DFT results

V3Mo2 (R-3m), at 12 GPa / AM05 / electronic density of states near the Fermi level (within about 0.2 eV): 0.794 states/eV per atom
TaVIr2 (I-4m2), on the lattice of TaCoIr2 / DFT-r2SCAN / electronic density of states near the Fermi level (within about 0.2 eV): 0.785 states/eV per atom / mean magnitude of the group velocity on the Fermi surface: 3.567 10⁵ m/s